Computed values

crystal; symmetry; functional; C44 [GPa]; C55 [GPa]; C66 [GPa]; C15 [GPa]; C25 [GPa]; C35 [GPa]
Rh3PdB2; No. 6; r2SCAN; 50.6; 69.6; 106; -3.2; 6.1; 19.9